## reaction W(CH3C(CH2)(CH3)N)((CH3)3CN)(N(CH3)2)2* → W((CH3)3CN)(N(CH3)2)2* + CH3C(CH2)(CH3)N* on W(110)
harmonic transition-state theory on rev-vdW-DF2 results
remark: this method missed its lab check on barriers; the barrier may be far too high, as the top wasn't joined to the reactant; no saddle, as the path falls straight to the products
log10 of the forward rate constant in s⁻¹ at 200 °C: 6.0
log10 of the forward rate constant in s⁻¹ at 300 °C: 7.3
log10 of the forward rate constant in s⁻¹ at 400 °C: 8.2
base-10 logarithm of the per-site reverse rate constant in s⁻¹ at 300 °C and unit coverages: -5.5

## one adsorbed Al atom at a B-type step (triangular microfacet) of Al(111) with an alternating Al–Bi step edge
RPBE results
remark: the same calculation in r2SCAN+rVV10 missed its lab check on barriers; it may sink or react before it hops; the added element's arrangement is assumed
diffusion barrier for hops on the terrace above the step: 0.126 eV

## substitutionally V-doped HfS2 (P-3m1, 11.1% of Hf sites, 1.7×10²¹ cm⁻³), bulk layered crystal, periodic array of neutral dopants, at the undoped r2SCAN+rVV10 lattice, no spin-orbit coupling
r2SCAN on r2SCAN+rVV10 geometries results
remark: not checked against measurements; the valence band edge is ill-defined
majority-channel V d-level centroid in the conduction band, E − E_VBM: 2.34 eV
bottom edge of the V d level (majority spin) in the CB relative to the VBM: 2.16 eV
majority-spin V d band top in the conduction band, referenced to the valence band maximum: 2.72 eV
filling of the majority-spin V d level in the conduction band: 0.0 %
V character of the majority spin V d-derived conduction-band level: 38 %

## HfO2:Gd (Pca2₁, 6.25% cation-site substitution, 1.56% of O sites vacant for charge balance), (001) film at +3% biaxial strain, one quasi-random Hf30Gd2O63 cell, uniform polarization reversal through the tetragonal structure
r2SCAN+rVV10 results
remark: not checked against measurements
energy offset of the reversed-polarization state from the starting state, without dopant migration: 20.2 meV per formula unit
Psp (half the switching charge along c): 37.0 μC/cm²

## Rh (space group Fm-3m), large 1-ML-high island on the (111)-oriented surface, unreconstructed, Wulff shape at 0 K from the A step (close-packed, with a square microfacet), the B step (close-packed, with a triangular microfacet) and the open step along [11-2]
r2SCAN+rVV10 on rescaled PBEsol geometries results
remark: this method missed its lab check; run without spin, though a magnetic state lies lower
relative contribution of open step edges parallel to [11-2] to the island's boundary length: 4 %

## amorphous HfO2 film on amorphous InGa3Zn2O8, O atom (bonded to 1 Ga at 2.00 Å and 3 Hf at 2.10 to 2.31 Å; 2.4 Å from the defect's centre; 1.5 Å into the amorphous HfO2 from the interface) at an O vacancy (charge 0; 2.0 Å into the amorphous HfO2 from the interface) in a stack
HSE06 results
remark: one small model of the interface; this charge may be bound only by the small cell
ground-state O partial charge from intrinsic atomic orbitals: -0.76 e

## wurtzite ZnO(10-10) hydroxylated to 3.0 terminal and 3.0 bridging OH plus 3.0 adsorbed H2O per nm², surface O atom (bonded to H, and to Si of the adsorbate; accepting an H bond from O, donating an H bond to Cl; 0.9 Å above the adsorbate-free surface's top heavy atom) beside reacted SiMe3Cl (split into C3H10OSi (with OH from the slab, with no bond to the surface) and Cl (on Zn)), coverage 0.75 per nm²
r2SCAN on r2SCAN+rVV10 geometries results
remark: other products may be lower
ground-state partial charge on O from Bader analysis: -1.49 e
final-state Bader charge of O, including the core-hole charge: -0.96 e

## In-Ga-Zn oxide (amorphous, 1:4:1 metal atomic ratio), O atom (neighbours Ga at 1.86 Å (which has 4 O), Ga at 1.96 Å (3 O), In at 2.14 Å (6 O); 2.28 Å from the defect) at an O vacancy (charge 0; the missing O was bonded to 3 Ga; nearest metals Ga at 1.2 Å, Ga at 1.7 Å, Ga at 3.0 Å, Zn at 3.1 Å and Ga at 3.5 Å), 1 eV broadening, energy scale calibrated to ZnO's measured peak
LAK with a full core hole on r2SCAN geometries results
remark: not checked against measurements; a learned potential made the glass
cross section at the 1st of 3 maxima in the O K-edge NEXAFS spectrum: 1.31 Mb
O K-edge XAS peak cross-section (peak 2 of 3): 0.72 Mb
absolute height of the 3rd of 3 oxygen K-edge absorption peaks: 0.45 Mb

## Al diffusion along the coincidence interface of Ru(0001) with O-terminated α-quartz SiO2(0001), matched at 13:4 surface cells, rotated by 13.9°, SiO2 strained by -0.9% and -0.9%
RPBE results
remark: the same calculation in r2SCAN missed its lab check; an idealized interface; may depend on the cell's width
Em of the Al interstitial/interstitialcy along [2-1-10]: 1.83 eV
Em of the Al interstitial/interstitialcy along [01-10]: 1.83 eV

## In-doped MgZnO2 (Pmc2₁) with 3.12% of the Mg sites replaced by In (6.6×10²⁰ cm⁻³), ordered alloy, periodic array of neutral dopants, at the undoped r2SCAN lattice, no spin-orbit coupling
r2SCAN results
remark: the same calculation in HSE06 missed its lab check
optical effective mass along a of the undoped host in the rigid-band approximation at the same electron concentration: 0.429 m_e
rigid-band optical effective mass of the undoped host along the b axis at the same electron density: 0.448 m_e
electron optical mass parallel to c for the rigid-band host at equal carrier concentration: 0.439 m_e

## reaction Ru(acac)3* → Ru(CH3C(O)CHC(CH2)O)(acac)2* + H* on Ru(0001) precovered with 15.7 Zn per nm², 1.59 nm² cell, acac: acetylacetonate
rev-vdW-DF2 results
remark: this method missed its lab check on clean surfaces' barriers; it binds differently on the clean surface
ΔEa,app (covered − clean), with gas-phase reference states: 3.96 eV

## bare anatase TiO2(101), intact adsorbed MeSH, coverage 0.86 per nm²
r2SCAN on r2SCAN+rVV10 geometries results
ΔE_vac relative to the adsorbate-free surface: -0.56 eV